Calculated properties

the S_O defect near the amorphous HfO2/1L WS2 interface (d = 6.0 Å from interface 1 into a-HfO2, local coordination 3 × Hf) was studied in r2SCAN+rVV10 (remark: one site in one model; a metastable level in HSE06; the same calculation in HSE06 missed its lab check), where its Et − EV (+2/+1, ML WS2) equals 0.75 eV.